Calculated properties

## Al2AgCuCo4 (space group #65)
HISS results
volume: 13.5 Å³ per atom